Simulation summary

We ran RPBE//r2SCAN+rVV10 on the etch step *In + *OH + HF(g) + HF(g) → *In-F + HF(g) + H2O(g) (HF turning OH into H2O, with a second HF as the proton's relay) on hydroxylated bixbyite In2O3(111) (3.4 bridging OH nm⁻²) (cell area 1.78 nm²) (remark: not checked against measurements; a barrierless path may exist; a higher saddle may lie on the way; the saddle covers only a later part of the step; the saddle may be that of another motion) and found that its E_act (measured from the beginning of the reaction pathway) is 0.04 eV and its TS energy relative to isolated reactants is -1.25 eV.